DFT results

[DFT-r2SCAN] Th8Cd3Cu (P422), Ga substituting for Cd (site 3 of 3), 1 in 6: lattice constant a = 7.799 Å, lattice constant c = 5.603 Å, mean distance from the doped site to its 2 nearest neighbours = 2.775 Å, change in volume per atom = -0.912 %
[DFT-PBEsol] InGaP₂ (P3m1, No. 156): lattice constant a = 3.986 Å, lattice constant c = 6.594 Å
[DFT-PBEsol] CoNi3Si8 (Cmmm), Ge substituting for Si (next to 2 Co, 2 Ni and 6 Si), 6.25% Ge: lattice constant a = 7.608 Å, lattice constant b = 10.74 Å, lattice constant c = 3.800 Å, mean distance from the doped site to its 10 nearest neighbours = 2.555 Å, change in volume per atom = 1.147 %
[DFT-PBE] HfZrO₄ (Cmmm, No. 65): lattice constant a = 6.908 Å, lattice constant b = 6.920 Å, lattice constant c = 3.252 Å